When interstitial H in non-crystalline In-Si oxide of metal ratio In:Si = 14:1 (S2 (152-atom structural model)) is calculated with r2SCAN meta-GGA (remark: a learned potential made the glass; not checked against measurements), the mean O-site energy relative to the most stable form identified, over all O sites, +1 charge state is 0.89 eV and the SD of the energy over all O sites, q = +1 is 0.40 eV.